Computed values

Within DFT-r2SCAN, L10 NiCu is found to have a ρ of 9.32 g/cm^3, a cohesion energy of 4.19 eV per atom and a density of states at the Fermi level of 0.92 per eV per atom.

CsAl(CN₂)₂ [I4/mcm] was studied in r²SCAN+rVV10, where its ρ equals 2.78 g/cm^3, its formation energy ΔE_cp relative to the most competing phases equals -2 meV atom⁻¹ and its cohesion energy equals 5.52 eV per atom.